amorphous carbon-doped silicon oxide (SiCOH) with a methyl/Si molar ratio of one third (represented by Si30C10O55H30), reaction Si-O + H2O → Si-OH + H-O of one molecule with one Si-O bond, at one 1.6 Å bond picked as typical, with the attacked Si bonded to 4 O, and the leaving O to 2 Si at an angle of 164° to the bond; PBE0-D3(BJ) on r2SCAN+rVV10 geometries (remark: the same calculation in r2SCAN+rVV10 missed its lab check on reaction energies; the glass is a bond-switching model); energy of the product minus that of the free molecule plus the empty glass 0.45 eV
non-crystalline SiO2 carrying 4.1 Si-CH3 moieties per nm², etch step (*O)3Si(CH3) + H2O(g) → (*O)2Si(CH3)(OH) + *OH (H2O breaking the Si-O back bond), at the Si that starts bonded to O at 1.62, O at 1.64, O at 1.67 and C at 1.85 Å, whose 1.62 Å bond breaks, 1.45 nm² cell; r2SCAN+rVV10 (remark: not checked against measurements; may include the release of crowding strain; one patch of a glass that a learned potential made; one site of one small amorphous model); relative energy of the product (separated reactants = 0) 0.26 eV
surface reaction CH2CNHCH_ads → CH2CNHC_ads + H_ads on single-crystal Co(0001); RPBE//rev-vdW-DF2 (remark: not checked against measurements); Δ_rE for separately adsorbed species 0.07 eV
clean bixbyite-type Y2O3(111), etch step Cl2(g) → Cl (on 1 O) + Cl (on 3 Y) (Cl2 breaking its Cl-Cl bond), 1.94 nm² cell; HSE06-D3(BJ)//r2SCAN+rVV10 (remark: not checked against measurements); relative energy of the product (separated reactants = 0) -2.42 eV